Simulation summary

compound, symmetry, system, functional, remark, result
MoSe2, -, "P incorporated on the Se sublattice (PSe) in a sheet, x_P = 7.14%", HSE03, -, calculated largest gap near E_F 1.312 eV; calculated E_gap (HOMO-LUMO) 0.426 eV; total spin moment per cell 1 Bohr magnetons; maximum local spin moment 0.220 Bohr magnetons
TiSiC2, #156, -, MACE-MPA-0+D3(BJ) (machine-learned potential), -, ΔE_f -0.13 eV atom⁻¹
(110) Fe2Ni surface, #67, 5.8 Å thick layer, r2SCAN meta-GGA, doubtful: it includes the strain energy of another functional's geometry, surface energy σ 2.49 J/m²
B6PN5, P31m, "neutral N interstitial, 36-atom cell", r²SCAN+rVV10, -, total spin moment per cell 1 Bohr magnetons; maximum local spin moment 0.255 Bohr magnetons